DFT results

formula	symmetry	system	theory	result
PbBAsO5	P31	element: Pb	r2SCAN, harmonic	lowest Γ-point optical phonon frequency (r2SCAN, negative if imaginary) 53 cm^-1; max. phonon frequency at q = 0 (r2SCAN, without NAC) 1126 cm^-1; minimum r2SCAN phonon frequency at cell-doubling zone-boundary points (negative if imaginary) 40 cm^-1; largest imaginary phonon frequency (r2SCAN, given as negative, 0 if none) 0 cm^-1; maximum phonon energy ħω_max (r²SCAN) 1136 cm^-1; r2SCAN phonon frequency averaged over all modes 451 cm^-1
Mn₃WO₆	R-3	-	HSE06	HSE06 maximum zone-center phonon frequency without the non-analytical term correction 831 cm^-1; maximum IR mode intensity calculated with HSE06 2137 km/mol per formula unit; HSE06 total integrated infrared absorption intensity per unit volume 92.58 km/mol per Å³; HSE06 intensity of the strongest IR band as a share of the total IR intensity 19 %